{"compound": "V₃Co₅", "space_group": "Cmmm", "system": "neutral v_{Co} (site 1 of 3), 32-atom supercell, V-rich conditions", "method": "DFT-PBEsol", "formation energy [eV]": 1.73}
{"compound": "AmOCl", "space_group": "P4/nmm", "system": "neutral V_{O}, 24-atom supercell, referenced to the pure elements", "method": "DFT-PBEsol", "formation energy [eV]": 4.13}
{"compound": "Ga8PAs4Sb3", "space_group": "R3m", "system": "neutral As interstitial, 48-atom cell, from the pure elements", "method": "GAM", "remark": "doubtful: it includes the strain energy of another functional's geometry", "formation energy [eV]": 3.59}
{"compound": "ZrSSe", "space_group": "Pmn21", "system": "neutral Se vacancy (site 2 of 2), 24-atom cell, from the pure elements", "method": "rVV10", "formation energy [eV]": 3.33}
{"compound": "In₄Al₃Sb₇", "space_group": "Imm2", "system": "neutral V_{In} (site 2 of 2), 28-atom supercell, referenced to the pure elements", "method": "DFT-PBEsol", "remark": "doubtful", "formation energy [eV]": 2.27}
{"compound": "rhombohedral Ge₄Sb₂Te₇", "system": "neutral V_{Ge} (site 2 of 2), 52-atom supercell, referenced to the pure elements", "method": "r²SCAN+rVV10", "remark": "doubtful", "formation energy [eV]": 0.05}
{"compound": "Pd₄AuZn₅", "space_group": "P4/mmm", "system": "neutral V_{Zn} (site 2 of 3), 40-atom supercell, referenced to the pure elements", "method": "r²SCAN+rVV10", "remark": "doubtful: it includes the strain energy of another functional's geometry", "formation energy [eV]": 1.19}
{"compound": "Ag₂CuVTe₄", "space_group": "P4̄2m", "system": "neutral Cu_{Ag}, 32-atom supercell, referenced to the pure elements", "method": "DFT (LDA)", "remark": "doubtful: it includes the strain energy of another functional's geometry", "formation energy [eV]": 0.07}
{"compound": "TiAl₇", "space_group": "C2/m", "system": "neutral V_{Al} (site 2 of 4), 32-atom supercell, Al-rich conditions", "method": "hybrid DFT (HSE06)", "remark": "doubtful: it includes the strain energy of another functional's geometry", "formation energy [eV]": 0.66}
{"compound": "Ta₅NbN₃", "space_group": "R3", "system": "neutral V_{Nb}, 36-atom supercell, referenced to the pure elements", "method": "r²SCAN+SOC", "remark": "doubtful: it includes the strain energy of another functional's geometry", "formation energy [eV]": 2.11}
{"compound": "ordered Hg₀.₅Zn₀.₅Te", "space_group": "C222", "system": "neutral Teᵢ, 24-atom supercell, referenced to the pure elements", "method": "PET-OMAD-S (machine-learned potential)", "remark": "doubtful: the cell, or its vacuum, may be too small for this result", "formation energy [eV]": 1.81}
{"compound": "Pd₃Au₄", "space_group": "Immm", "system": "neutral V_{Pd} (next to 9 Au and 3 Pd), 35-atom supercell, Au-rich conditions", "method": "r²SCAN+SOC", "remark": "doubtful: it includes the strain energy of another functional's geometry", "formation energy [eV]": 0.70}
{"compound": "GaBNP", "space_group": "P3m1", "system": "neutral Gaᵢ, 36-atom supercell, referenced to the pure elements", "method": "r²SCAN+rVV10", "remark": "doubtful: it includes the strain energy of another functional's geometry", "formation energy [eV]": 7.60}
{"compound": "LiBa₅Nb₄O₁₅", "space_group": "R3̄m", "system": "neutral V_{Nb} (6-fold site), 25-atom supercell, referenced to the pure elements", "method": "r²SCAN+rVV10", "formation energy [eV]": 15.59}
{"compound": "BaPtN", "space_group": "P4₂/mmc", "system": "neutral V_{N}, 24-atom supercell, referenced to the pure elements", "method": "DFT-PBEsol", "formation energy [eV]": 2.34}
{"compound": "Au3Ag4Sn2", "space_group": "C2/m", "system": "neutral Au vacancy (next to 6 Ag, 3 Au and 3 Sn), 36-atom cell, from the pure elements", "method": "r²SCAN+rVV10", "remark": "doubtful: it includes the strain energy of another functional's geometry", "formation energy [eV]": 0.59}
{"compound": "ordered In₀.₂₅Al₀.₇₅P₀.₇₅As₀.₂₅", "space_group": "R3m", "system": "neutral V_{In}, 32-atom supercell, referenced to the pure elements", "method": "DFT (r2SCAN)", "remark": "doubtful", "formation energy [eV]": 4.21}
{"compound": "orthorhombic Ga2Se3", "space_group": "Imm2", "system": "neutral Ga vacancy, 45-atom cell, Se-rich", "method": "PET-OMat-S (machine-learned potential)", "formation energy [eV]": 1.60}
{"compound": "NaSr₂RuO₆", "space_group": "P2₁/c", "system": "neutral Sr_{Na}, 40-atom supercell, referenced to the pure elements", "method": "DFT (r2SCAN)", "formation energy [eV]": -2.99}
{"compound": "ZnO", "space_group": "P3m1", "system": "neutral V_{O} (site 2 of 5), 30-atom supercell, O-rich conditions", "method": "WC", "remark": "doubtful: it includes the strain energy of another functional's geometry", "formation energy [eV]": 4.14}
{"compound": "TaCo4Cu", "space_group": "F-43m", "system": "neutral Cu-on-Co antisite, 24-atom cell, from the pure elements", "method": "DFT (r2SCAN)", "formation energy [eV]": 0.34}
{"compound": "InGa₆As₇", "space_group": "I4̄m2", "system": "neutral In_{As} (site 1 of 4), 28-atom supercell, referenced to the pure elements", "method": "DFT (r2SCAN)", "formation energy [eV]": 2.57}
{"compound": "CdSnO₂", "space_group": "Pm", "system": "neutral V_{O} (site 6 of 6), 24-atom supercell, referenced to the pure elements", "method": "MACE-MPA-0 (machine-learned potential)", "remark": "doubtful: it includes the strain energy of another functional's geometry", "formation energy [eV]": 2.64}
{"compound": "BaLaNO", "space_group": "Pmc2₁", "system": "neutral V_{Ba}, 32-atom supercell, referenced to the pure elements", "method": "DFT-PBEsol", "formation energy [eV]": 4.76}